Simulation summary

vdW-DF-C09 run on α-aluminum hydride finished: CBM effective mass = 0.31 m₀
vdW-DF-cx run on rhombohedral cesium rubidium silver arsenide CsRb2Ag3As2 (R-3m) finished: CBM effective mass = 0.34 m₀
TM run on triclinic C4H10O (P1) finished: CBM effective mass = 1.84 m₀
DFT (LDA) run on monoclinic magnesium zinc chloride MgZn2Cl6 (C2/m) finished: CBM effective mass = 0.39 m₀
DFT (r2SCAN) run on triclinic C20Br14N4 (P-1), at a pressure of 3 GPa finished: CBM effective mass = 1.60 m₀
DFT (LDA) run on monoclinic C20H12F2N4O4 (Cc) (remark: doubtful: the cells may differ in a second way, such as a distortion that only some of them made, so their differences needn't come from the stated change) finished: CBM effective mass = 5.32 m₀
DFT (PBEsol) run on orthorhombic In5GaP5As (Pmm2) finished: CBM effective mass = 0.04 m₀
BEEF-vdW run on tetragonal magnesium beryllium selenide MgBeSe2 (I-42d) finished: CBM effective mass = 0.40 m₀
hybrid DFT (HSE06) run on Ba2SbTaO6 (C2/m) (remark: doubtful) finished: CBM effective mass = 0.48 m₀
DFT (PBEsol) run on Ag6TaNbS8 (P-4m2) (remark: doubtful) finished: CBM effective mass = 0.52 m₀
DFT (LDA) run on rhombohedral C6H18Cr2N12 (R-3), at a pressure of 1 GPa (remark: doubtful) finished: CBM effective mass = 4.75 m₀
DFT (r2SCAN) run on AgIn4AlSe8 (P-42m) finished: CBM effective mass = 0.16 m₀
r2SCAN-L run on rhombohedral SnAsS3 (R-3) finished: CBM effective mass = 0.51 m₀
rVV10 run on monoclinic C24H16 (P2_1), at a pressure of 4 GPa finished: CBM effective mass = 1.72 m₀
HISS run on triclinic C4H5N3O5 (P-1), at a pressure of 2 GPa finished: CBM effective mass = 3.73 m₀
DFT (PBEsol) run on PbAgAsS4 (I-4) finished: CBM effective mass = 3.39 m₀